| compound | symmetry | system | method | remark | Δn (ne − no) | experiment |
|---|---|---|---|---|---|---|
| Pt3PdTi4Ge4 | #215 | - | DFT (r2SCAN) | - | 0.000 | - |
| Zn2CdMg2S5 | #119 | - | DFT (PBEsol) | - | -0.034 | - |
| Cu2YLaS4 | #164 | - | DFT (r2SCAN) | doubtful: two programs disagree under PBEsol | 0.193 | - |
| Rb4HCl3 | #221 | - | DFT (PBEsol) | - | 0.000 | - |
| ZnCdMg2Te4 | #115 | at p = 3 GPa | DFT (r2SCAN) | doubtful: two programs disagree under PBEsol | -0.016 | - |
| AuKF6 | #166 | - | DFT (PBEsol) | doubtful: two programs disagree under PBEsol | 0.057 | - |
| half-Heusler BiRhZr | - | - | DFT (r2SCAN) | - | 0.000 | - |
| VNbLa2O8 | #119 | - | DFT (PBEsol) | - | 0.203 | - |
| cubic YbCsCl3 | - | - | DFT (PBEsol) | - | 0.000 | - |
| Ga2Al3N5 | R3m | - | DFT (PBEsol) | - | -0.008 | - |
| IrSnNaH6 | #156 | - | DFT (r2SCAN) | doubtful: two programs disagree under PBEsol | -0.377 | - |
| MoBaO4 | #141 | - | DFT (PBEsol) | - | 0.133 | - |
| TiHfPb2O6 | #146 | at the lattice parameters of Pb2HfZrO6 | DFT (PBEsol) | doubtful: two programs disagree under PBEsol | -0.191 | - |
| VRbCl6 | #216 | - | EV93 | - | 0.000 | - |
| AgMgRbTe2 | #119 | uniaxial ε_[001] = +1%, ε⊥ = 0 | DFT (r2SCAN) | doubtful: two programs disagree under PBEsol | -0.159 | - |
| Li4K4Se3S | #107 | - | DFT (PBEsol) | - | -0.046 | - |
| TlSbTeO6 | P312 | - | DFT (PBEsol) | doubtful: two programs disagree under PBEsol | -0.068 | - |
| LuNaSb2O6 | #146 | - | DFT (PBEsol) | doubtful: two programs disagree under PBEsol | 0.116 | - |
| BeZn4S5 | R3m | - | DFT (PBEsol) | - | 0.015 | - |
| VKCl6 | #216 | - | EV93 | - | 0.000 | - |
| PdZrSrBaO6 | #216 | - | DFT (PBEsol) | - | 0.000 | - |
| Sc2InAlN4 | R3m | - | DFT (PBEsol) | doubtful: two programs disagree under PBEsol | -0.040 | - |
| AgMgCl3 | #148 | ε_biax = +4.5% in the (0001) plane, all other strains zero | DFT (r2SCAN) | doubtful: two programs disagree under PBEsol | -0.111 | - |
| Ag4NaI5 | #139 | - | DFT (PBEsol) | doubtful: two programs disagree under PBEsol | -0.029 | - |
| zincblende CdS | #216 | - | PBEsol+D3(BJ) | - | 0.000 | CdS (P63mc): size of the birefringence 0.023 (cadmium yellow pigment) |
| Sr2AlNbO6 | I4/m | - | DFT (r2SCAN) | - | 0.000 | - |
| YCuCl4 | #82 | - | DFT (PBEsol) | doubtful: two programs disagree under PBEsol | 0.042 | - |
| PbRhTiLi | #216 | at p = 5 GPa | HLE16 | - | 0.000 | - |
| Ga2O3 | #148 | - | DFT (r2SCAN) | doubtful: two programs disagree under PBEsol | -0.089 | - |
| Sc2Sr3O5Te | #123 | - | DFT (r2SCAN) | doubtful: two programs disagree under PBEsol | -0.014 | - |
| TiZrGe2O8 | #82 | - | DFT (r2SCAN) | doubtful: two programs disagree under PBEsol | -0.092 | - |
| HgBaO2 | #194 | - | DFT (r2SCAN) | doubtful: two programs disagree under PBEsol | 0.271 | - |